DFT results

Formula & System & Method & Remark & Result \\
\hline
a-Si$_3$N$_4$ with 4.3 NH$_2$/nm² and 4.3 NH/nm² & RuO4 adsorbed on a full inhibitor layer of benzenethiol (bound by PhSH + NH2* → C6H5S* + NH3; 3.4 per nm²), 1.16 nm² cell & r²SCAN+rVV10 & one patch of a glass that a learned potential made; the slab has a lower form & shortest oxygen–hydrogen distance, from the molecule to an inhibitor 2.37 Å; precursor Ru height above the top non-hydrogen atom of the undisturbed layer 1.2 Å; Bader net charge of the adsorbate -0.12 e \\
bare Mo(110) & Mo(CO)6 adsorbed on a full inhibitor layer of 1-octanethiol (bound by OctSH → C8H17S* + ½ H2; 5.9 per nm²), less one molecule per cell,, 1.54 nm² cell & r²SCAN+rVV10 & the reference layer relaxed to a lower form & shortest oxygen–hydrogen distance, from the molecule to an inhibitor 2.56 Å; precursor Mo height above the top non-hydrogen atom of the undisturbed layer 2.2 Å; Bader net charge of the adsorbate -0.10 e \\